compound, space group, system, functional, mean electron effective mass [electron masses]
ordered In0.5Al0.5N, "Cm, no. 8", (001) plane strained biaxially by +0.8%, PBEsol, 0.15